DFT results

IrPdRh6 (space group P4/mmm); r²SCAN; unscreened free-carrier plasma energy ħω_p 7.14 eV; minimum Drude plasma frequency over polarization directions 6.29 eV; first (lowest) plasmon energy 8.95 eV; LSPR quality factor −ε′/ε″ (λ = 633 nm) 1.2; solar absorptance of an opaque sample 16 %; visible light transmittance of a 10 nm film 10 %